Simulation summary

DD-PBE0 on HSE06 geometries run on sapphire (aluminum oxide), iridium interstitial (Ir(i)), charge +2, spin 1/2, about Ci symmetry, nucleus: Al with 6 O at 1.81 to 2.09 Å, 2.87 Å from the atom with the most spin, mean of 2 alike finished: quadrupole coupling constant C_Q(²⁷Al) = 2.91 MHz, Voronoi spin population of the atom = -0.002 electrons
DD-PBE0 on HSE06 geometries run on AlN (aluminum nitride), lithium on the aluminum site (LiAl), charge 0, spin 1, about Cs symmetry, nucleus: Al with 4 N at 1.87 to 1.91 Å, 1.91 Å from the atom with the most spin finished: quadrupole coupling constant C_Q(²⁷Al) = 6.17 MHz, Voronoi spin population of the atom = 0.000 electrons